Simulation summary

When Ti3Cu2Au2 (space group I4/mmm) is calculated with r²SCAN, the ρ × λ (worst axis) is 44.7 ×10⁻¹⁶ Ω m².

When AlSiPS (space group P3m1) is calculated with r²SCAN+rVV10, the bulk modulus B is 37 GPa.

When Mg15Al (space group P-6m2) is calculated with r²SCAN, the interband part of Im ε(ω) at a photon energy of 0.5 eV is 136, the interband part of Im ε(ω) at a photon energy of 0.75 eV is 109, the interband part of Im ε(ω) at a photon energy of 1 eV is 89, the interband part of Im ε(ω) at a photon energy of 1.25 eV is 47, the interband part of Im ε(ω) at a photon energy of 1.5 eV is 24 and the interband part of Im ε(ω) at a photon energy of 2 eV is 9.2.

We ran r²SCAN on Sr2Rh4GaAs3 (space group P-4m2) and found that its D(E_F) is 0.49 per eV per atom.

We ran r²SCAN on V2Ni9Cu (space group P4/mmm) and found that its local magnetic moment on V is -0.06 μB and its local magnetic moment on Cu is 0.04 μB.

When LaMnGa6 (space group P4/mmm) is calculated with r²SCAN, the elastic constant C11 is 119 GPa, the elastic constant C12 is 35.0 GPa, the elastic constant C13 is 64.2 GPa, the elastic constant C33 is 109 GPa and the elastic constant C66 is 37.1 GPa.

We ran r²SCAN on Mn2VTe4 (space group C2/m) and found that its bare plasma frequency ω_pl is 2.12 eV, its RMS Fermi velocity is 3.38 ×10⁵ m/s, its product of resistivity and mean free path is 40.3 ×10⁻¹⁶ Ω m², its minimum unscreened plasma frequency is 1.72 eV, its ω_p,max is 2.34 eV and its ρ × λ (best axis) is 33.0 ×10⁻¹⁶ Ω m².

We ran r²SCAN on Mg3CuAu4 (space group P4/mmm) and found that its reflectivity (450 nm) is 79 %, its reflectivity (550 nm) is 84 %, its reflectivity (633 nm) is 85 % and its reflectivity (650 nm) is 85 %.